Simulation summary

amorphous ternary oxide containing indium and gallium in a mole ratio of 1 to 5, O atom (bonded to 3 Ga; 2.45 Å from the defect) at an O vacancy with two H 4.2 and 7.2 Å away (charge +2; as one H on metal and a hydroxyl; the missing O was bonded to 3 Ga; the metals nearest to the vacant site are Ga at 1.9 Å, Ga at 2.2 Å, Ga at 2.3 Å, Ga at 3.0 Å and Ga at 3.0 Å) by LAK on r2SCAN geometries (remark: such values missed their lab check; a learned potential made the glass) => ¹⁷O quadrupole coupling constant (C_Q) 4.34 MHz
amorphous ternary oxide containing indium and zinc in a mole ratio of 1 to 2, O atom (bonded to 2 In and 1 Zn; 3.83 Å from the defect) at interstitial H (charge -1; as a hydroxyl; nearest metals Zn at 2.5 Å, In at 2.8 Å, Zn at 2.9 Å, Zn at 3.1 Å and In at 3.1 Å) by HSE06 on r2SCAN geometries (remark: such values missed their lab check; a learned potential made the glass; it may ionize in a larger cell; metals trap two of the electrons, and in HSE06 such forms are almost never as stable as charge +1) => ¹⁷O quadrupole coupling constant (C_Q) 3.15 MHz
amorphous In-Zn oxide (In:Zn = 1:3), O atom (bonded to 1 In and 3 Zn; 3.69 Å from the defect) at interstitial H (charge +1; as a hydroxyl; nearest metals Zn at 2.4 Å, Zn at 2.4 Å, Zn at 2.5 Å, Zn at 2.5 Å and In at 3.0 Å) by DFT (r2SCAN) (remark: such values missed their lab check; a learned potential made the glass; includes a lasting rearrangement of the glass) => ¹⁷O quadrupole coupling constant (C_Q) 1.10 MHz, quadrupole asymmetry parameter η 0.86
amorphous 1:2:1 indium-gallium-zinc oxide, O atom (bonded to 1 In and 2 Ga; 2.61 Å from the defect) at an O vacancy (charge +2; the missing O was bonded to 1 In, 1 Ga and 2 Zn; nearest metals Ga at 2.5 Å, In at 2.6 Å, Zn at 2.6 Å, Zn at 3.4 Å and Ga at 3.5 Å) by HSE06 on r2SCAN geometries (remark: such values missed their lab check; a learned potential made the glass) => ¹⁷O quadrupole coupling constant (C_Q) 5.17 MHz
amorphous In-Zn oxide (In:Zn = 2:1), O atom (bonded to 2 In and 2 Zn at 2.06 to 2.16 Å), defect-free, quenched sample 5 by HSE06 on r2SCAN geometries (remark: such values missed their lab check; a learned potential made the glass) => ¹⁷O quadrupole coupling constant (C_Q) -2.01 MHz
amorphous 2:3:1 indium-gallium-zinc oxide, O atom (bonded to 2 In and 1 Ga; 3.55 Å from the defect) at interstitial H (charge -1; as H on metal; nearest metals Ga at 1.6 Å, In at 2.0 Å, Zn at 3.0 Å, Ga at 3.1 Å and In at 3.5 Å) by LAK on r2SCAN geometries (remark: such values missed their lab check; a learned potential made the glass; usually not the lowest form at this charge; includes a lasting rearrangement of the glass) => ¹⁷O quadrupole coupling constant (C_Q) 4.78 MHz
amorphous In-Ga oxide (In:Ga = 1:2), O atom (bonded to 1 In and 2 Ga at 1.89 to 2.20 Å), defect-free, quenched sample 3 by HSE06 on r2SCAN geometries (remark: such values missed their lab check; a learned potential made the glass) => ¹⁷O quadrupole coupling constant (C_Q) 4.83 MHz
amorphous 5:1:6 indium-gallium-zinc oxide, O atom (bonded to 2 In and 2 Zn at 1.98 to 2.33 Å), defect-free, quenched sample 5 by DFT (r2SCAN) (remark: such values missed their lab check; a learned potential made the glass) => ¹⁷O quadrupole coupling constant (C_Q) 1.78 MHz, quadrupole asymmetry parameter η 0.69
amorphous ternary oxide containing indium and zinc in a mole ratio of 1 to 5, O atom (bonded to 4 Zn; 3.06 Å from the defect) (the higher in coupling of 2 such) at an O vacancy holding one H (charge -1; as H on metal; the missing O was bonded to 2 In and 2 Zn; nearest metals Zn at 1.8 Å, Zn at 2.0 Å, In at 2.3 Å, In at 2.7 Å and Zn at 3.4 Å) by DFT (r2SCAN) (remark: such values missed their lab check; a learned potential made the glass; it may ionize in a larger cell; metals trap two of the electrons, and in HSE06 such forms are almost never as stable as charge +1) => ¹⁷O quadrupole coupling constant (C_Q) -0.66 MHz, quadrupole asymmetry parameter η 0.27
amorphous ternary oxide containing gallium and zinc in a mole ratio of 5 to 1, O atom (bonded to 3 Ga; 3.54 Å from the defect) at interstitial H (charge -1; as a hydroxyl; nearest metals Ga at 2.3 Å, Ga at 2.4 Å, Ga at 2.4 Å, Zn at 2.7 Å and Ga at 3.1 Å) by DFT (r2SCAN) (remark: such values missed their lab check; a learned potential made the glass; metals trap two of the electrons; includes a lasting rearrangement of the glass) => ¹⁷O quadrupole coupling constant (C_Q) 4.51 MHz, quadrupole asymmetry parameter η 0.30
amorphous 2:1:3 indium-gallium-zinc oxide, O atom (bonded to 2 In and 2 Zn; 3.07 Å from the defect) at interstitial H (charge +1; as a hydroxyl; nearest metals Ga at 2.2 Å, Zn at 2.4 Å, Zn at 2.6 Å, Ga at 2.9 Å and In at 2.9 Å) by HSE06 on r2SCAN geometries (remark: such values missed their lab check; a learned potential made the glass; the sign means little, as η is near 1) => ¹⁷O quadrupole coupling constant (C_Q) -2.54 MHz
amorphous ternary oxide containing indium and gallium in a mole ratio of 2 to 1, O atom (bonded to 1 In and 2 Ga; 3.38 Å from the defect) at an O vacancy (charge +2; the missing O was bonded to 3 In and 1 Ga; nearest metals Ga at 1.8 Å, In at 2.1 Å, In at 2.1 Å, In at 2.6 Å and Ga at 3.8 Å) by HSE06 on r2SCAN geometries (remark: such values missed their lab check; a learned potential made the glass; includes a lasting rearrangement of the glass) => ¹⁷O quadrupole coupling constant (C_Q) 5.46 MHz
amorphous ternary oxide containing indium and zinc in a mole ratio of 1 to 1, O atom (bonded to 4 In; 2.62 Å from the defect) at interstitial H (charge -1; as H on metal; nearest metals In at 1.9 Å, In at 2.0 Å, In at 2.6 Å, In at 3.2 Å and In at 3.5 Å) by HSE06 on r2SCAN geometries (remark: such values missed their lab check; a learned potential made the glass; usually not the lowest form at this charge) => ¹⁷O quadrupole coupling constant (C_Q) -2.61 MHz
amorphous 10:1:1 indium-gallium-zinc oxide, O atom (bonded to 4 In; 3.72 Å from the defect) at interstitial H (charge -1; as H on metal; nearest metals Ga at 1.6 Å, In at 2.9 Å, In at 3.1 Å, Zn at 3.2 Å and In at 3.3 Å) by DFT (r2SCAN) (remark: such values missed their lab check; a learned potential made the glass; the structure isn't a minimum in HSE06; usually not the lowest form at this charge) => ¹⁷O quadrupole coupling constant (C_Q) 2.51 MHz, quadrupole asymmetry parameter η 0.68
amorphous form of Ga2O3, O atom (bonded to 3 Ga; 3.36 Å from the defect) at interstitial H (charge -1; as a hydroxyl; nearest metals Ga at 2.4 Å, Ga at 2.6 Å, Ga at 3.0 Å, Ga at 3.4 Å and Ga at 3.4 Å) by HSE06 on r2SCAN geometries (remark: such values missed their lab check; a learned potential made the glass; metals trap two of the electrons; includes a lasting rearrangement of the glass) => ¹⁷O quadrupole coupling constant (C_Q) 5.21 MHz
amorphous Ga-Zn oxide (Ga:Zn = 1:1), O atom (bonded to 1 Ga and 3 Zn; 3.75 Å from the defect) at an O vacancy holding two H (charge +2; as one H on metal and a hydroxyl; the missing O was bonded to 2 Ga and 1 Zn; nearest metals Ga at 1.7 Å, Ga at 1.9 Å, Zn at 2.3 Å, Zn at 2.7 Å and Ga at 3.4 Å) by DFT (r2SCAN) (remark: such values missed their lab check; a learned potential made the glass) => ¹⁷O quadrupole coupling constant (C_Q) -2.92 MHz, quadrupole asymmetry parameter η 0.40